With r2SCAN0, we obtain for silver tungstate (Pnn2) (remark: the highest of several in any direction) a zone-centre longitudinal optic mode frequency of 927 cm⁻¹.

With PBE+D3, we obtain for xenotime terbium phosphate (remark: the highest of several in any direction) a zone-centre longitudinal optic mode frequency of 1149 cm⁻¹.

Calculations on 1T-platinum disulfide (P$\bar{3}$m1) with DFT (r2SCAN) (remark: the highest of several in any direction) yield a zone-centre longitudinal optic mode frequency of 328 cm⁻¹.

Calculations on lithium metagermanate (Cmc2$_1$) with r2SCAN0 (remark: the highest of several in any direction) yield a zone-centre longitudinal optic mode frequency of 941 cm⁻¹.

Calculations on Mg3Al2Si3O12 (Ia-3d) with r2SCAN+D3 (remark: the highest of several) yield a zone-centre longitudinal optic mode frequency of 1066 cm⁻¹.

With hybrid DFT (HSE06), we obtain for titanium trisulfide (P2$_1$/m) (remark: the highest of several in any direction) a zone-centre longitudinal optic mode frequency of 592 cm⁻¹.

With r2SCAN+U, we obtain for orthorhombic yttrium orthoferrite (remark: the highest of several in any direction; with HSE06's ε∞) a zone-centre longitudinal optic mode frequency of 673 cm⁻¹.

With PBE+D3, we obtain for kyawthuite (bismuth antimonate) (remark: the highest of several in any direction) a zone-centre longitudinal optic mode frequency of 709 cm⁻¹.

Calculations on Nd2Zr2O7 (Fd-3m) with HSE06+D3 (remark: the highest of several) yield a zone-centre longitudinal optic mode frequency of 693 cm⁻¹.

With DFT (LDA), we obtain for tetrapotassium hexaniobate (Pna2$_1$) (remark: the highest of several in any direction) a zone-centre longitudinal optic mode frequency of 946 cm⁻¹.

Calculations on portlandite calcium hydroxide with BLYP (remark: the highest of several in any direction) yield a zone-centre longitudinal optic mode frequency of 3700 cm⁻¹.

With PBEsol+U, on the crystal relaxed again in that, we obtain for rutile-type manganese(II) fluoride (remark: the highest of several in any direction) a zone-centre longitudinal optic mode frequency of 479 cm⁻¹.

With HSEsol, we obtain for spinel zinc cobaltite (remark: the highest of several) a zone-centre longitudinal optic mode frequency of 766 cm⁻¹.

With DFT-PBE, we obtain for bismuthinite (bismuth sulfide) (remark: the highest of several in any direction) a zone-centre longitudinal optic mode frequency of 289 cm⁻¹.

Calculations on rock-salt TiN (Fm-3m) with PBE0 (remark: the same as its TO mode, since it is a metal in this method) yield a zone-centre longitudinal optic mode frequency of 549 cm⁻¹.

With DFT (LDA), we obtain for yttrium orthovanadate (I4$_1$/amd) (remark: the highest of several in any direction) a zone-centre longitudinal optic mode frequency of 974 cm⁻¹.

With PBE+U, we obtain for lithium trivanadate (P2$_1$/m) (remark: the highest of several in any direction) a zone-centre longitudinal optic mode frequency of 1026 cm⁻¹.

Calculations on rock-salt EuTe (Fm-3m) with PBE+D3 (remark: the same as its TO mode, since it is a metal in this method) yield a zone-centre longitudinal optic mode frequency of 122 cm⁻¹. In experiments on EuTe (phase not stated), the zone-centre LO phonon is 145 cm⁻¹ (1.8 K, resonant Raman scattering).

Calculations on rock-salt chromium nitride with DFT (LDA) (remark: the same as its TO mode, since it is a metal in this method) yield a zone-centre longitudinal optic mode frequency of 322 cm⁻¹.

Calculations on cubic silicon pyrophosphate (Pa$\bar{3}$) with DFT-PBE (remark: the highest of several) yield a zone-centre longitudinal optic mode frequency of 1292 cm⁻¹.